Formula; Symmetry; Case; Functional; Remark; Result
A15 Cr3Si; -; -; BLYP; -; average DOS within approximately ±0.2 eV of the Fermi level 0.746 states/eV per atom
Ta4GaSiN2; P-6m2; on the lattice of V4GaSiN2; MS2; -; average DOS within approximately ±0.2 eV of the Fermi level 0.387 states/eV per atom
AlB2-type ZrB2; -; +2.25% shear deformation between [11-20] and [1-100]; PBEsol; -; "average DOS within approximately ±0.2 eV of the Fermi level 0.102 states/eV per atom; strain energy per atom 4.316 meV/atom; τ 6.086 GPa"
Nb3MoCN2; Immm; -; HSE03; -; average DOS within approximately ±0.2 eV of the Fermi level 0.325 states/eV per atom
Pb3Ge2Si; P3m1; -; r2SCAN; -; average DOS within approximately ±0.2 eV of the Fermi level 0.112 states/eV per atom
TiWIrAl3; Amm2; -; GAM; -; average DOS within approximately ±0.2 eV of the Fermi level 0.602 states/eV per atom
BaPt2As; I-42d; -1% axial strain in the [110] direction; PBEsol; doubtful; average DOS within approximately ±0.2 eV of the Fermi level 0.324 states/eV per atom
Nb3Ru4Cu; I4/mmm; -2.4% biaxial strain in the (001) plane; r2SCAN; -; "average DOS within approximately ±0.2 eV of the Fermi level 0.298 states/eV per atom; strain energy per atom 21.04 meV/atom; direction-averaged in-plane stress σ_ip (positive for tension) -9.286 GPa"
HfZr2CN2; Immm; -; GAM; -; average DOS within approximately ±0.2 eV of the Fermi level 0.270 states/eV per atom
NbRhPtPd; I-4m2; with the lattice vectors of NbRhPtCu; WC; -; "average DOS within approximately ±0.2 eV of the Fermi level 0.657 states/eV per atom; average electron speed at the Fermi level 3.709 10⁵ m/s"
HfNi5; Cmmm; -; r²SCAN+SOC; doubtful: the average over energy may be far from the value at the Fermi level itself, and can even change the other way; average DOS within approximately ±0.2 eV of the Fermi level 1.003 states/eV per atom
AuCu3Hg4; P4/mmm; -; r2SCAN; -; average DOS within approximately ±0.2 eV of the Fermi level 0.275 states/eV per atom
VCo2Zn; P4/mmm; -; HSE06; -; "average DOS within approximately ±0.2 eV of the Fermi level 0.546 states/eV per atom; average electron speed at the Fermi level 3.237 10⁵ m/s"
Ra2LaMoO6; Fm-3m; -; LDA; -; average DOS within approximately ±0.2 eV of the Fermi level 0.386 states/eV per atom
Ru2NiAl3; P-3m1; +3% biaxial strain in the (0001) plane; rSCAN; -; average DOS within approximately ±0.2 eV of the Fermi level 0.231 states/eV per atom
Ta; Im-3m; +2.25% shear strain between [110] and [001]; mBEEF; -; "average DOS within approximately ±0.2 eV of the Fermi level 1.315 states/eV per atom; average electron speed at the Fermi level 6.221 10⁵ m/s; strain energy per atom 1.972 meV/atom; τ 1.552 GPa"